Simulation summary

[DFT-r2SCAN] hexagonal barium fluoride, pressure: 4 GPa: (V − V0)/V0 = -5.478 %
[PBEsol+DMFT] mu-Mo₆Co₇: maximum PM-phase persistent d-shell moment = 0.483 μB, instantaneous d-shell moment (maximum over sites) = 1.781 μB, mass enhancement m*/m = 1.390
[DFT-HSE06] Ta3TiC2Pb2 in P3m1: bulk modulus B = 158 GPa
[DFT-r2SCAN] MnTiBr₆ (manganese titanium bromide) in R3̄, No. 148 (remark: doubtful): harmonic mean of the directional hole effective masses = 0.918 m₀
[MS-B86bl] TiCrAs₂ (titanium chromium arsenide) in Pmc2₁, No. 26: magnetic moment per atom = 0.61 μB per atom
[PET-MAD-S 1.6 (machine-learned potential)] AgCuIn₂S₄ (silver copper indium sulfide) in I4̄2m, No. 121, +1.12% shear, axes [001] and [110]: E_strained − E_unstrained = 0.212 meV/atom, shearing stress = 0.275 GPa
[DFT-HSE06] ScRuZn5 in P4/mmm, +2.4% biaxial strain in the (001) plane: density of states N(E) averaged over approximately EF ± 0.2 eV = 0.549 states/eV per atom, E_strained − E_unstrained = 5.451 meV/atom, average in-plane normal stress (+ tensile, − compressive) = 1.848 GPa
[EAM (force field)] PtPd5Ni6 in Pmm2: atomic volume = 13.0 Å³/atom
[DFT-PBEsol] Ag1 Ba4 Li3 Pd4 Zn4 in R3m, No. 160: density of states N(E) averaged over approximately EF ± 0.4 eV = 0.514 states/eV per atom, Hill-averaged shear modulus GH = 16.15 GPa, Young's modulus E in the Hill approximation = 42.99 GPa, single-crystal elastic constant C11 = 82.06 GPa, single-crystal elastic constant C12 = 43.29 GPa, single-crystal elastic constant C13 = 22.42 GPa
[DFT-PBEsol] VHfS₄ (vanadium hafnium sulfide) in I4̄, No. 82, ferromagnetic (001) planes stacked antiferromagnetically: computed band-gap energy = 0.00 eV
[rVV10] Sn6H18F2N2Pd in C2/m, at 6 GPa: atomic volume = 11.1 Å³/atom
[PET-OMat-S (machine-learned potential)] Bi2SbTe4 in Imma: formation energy = -0.14 eV/atom